| crystal | symmetry | system | theory | remark | ²⁷Al Fermi contact coupling A_iso [MHz] | ²⁷Al anisotropic hyperfine constant b (A∥ = a + 2b) [MHz] |
|---|---|---|---|---|---|---|
| wurtzite AlN | P6_3mc | O–O defect pair (O_N–O_N), charge +1, spin 1/2, about Cs symmetry, nucleus: Al with 3 N at 1.85 to 1.88 Å and 1 O at 1.87 Å, 3.21 Å from the atom with the most spin, mean of 2 alike | PBEsol on HSE06 geometries | this charge is never the stable one; the isotropic part lacks core polarization | 34.5 | 1.80 |
| θ-Al2O3 | C2/m | Hf–vacancy defect pair (Hf_Al–V_Al), charge -1, spin 1/2, on the Al site with 4 O at a mean 1.77 Å and the Al site with 6 O at a mean 1.93 Å, about Cs symmetry, nucleus: Al with 4 O at 1.75 to 1.80 Å, 3.13 Å from the atom with the most spin, mean of 2 alike | r2SCAN on HSE06 geometries | the isotropic part lacks core polarization | -1.25 | 0.56 |